First-principles data

LDA gives Cs1 Li2 Rb1 S4 Zn2 [C2] an atomic volume of 21.3 Å³/atom. revTPSS predicts that Ga1 Pt3 Ti2 [P4/mmm] has an atomic volume of 15.2 Å³/atom.